Computed values

Compound & Theory & Result \\
\hline
Cu Σ13(510) GB (structure 2) with two vacancies (one at the loose site, one at the tight site) & r2SCAN & E_seg per defect -1.07 eV; γGB 1.16 J/m²; grain boundary expansion 0.273 Å; RA 0.1426 fΩ m² \\
Mo Σ11(113) GB + B (interstitial, site 1) & PET-MAD (a learned potential) & E_seg per defect -3.04 eV; γGB 0.295 J/m²; grain boundary expansion 0.312 Å \\